Computed values

rutile TiO2 (P4_2/mnm) by DFT-r2SCAN -> bulk modulus B 235 GPa; vs experiment: bulk modulus = 216 GPa (rutile, isothermal)